DFT results

At the DFT (r2SCAN) level, monoclinic In4HgSeTe2 (No. 10) shows an E_f of -0.34 eV/atom.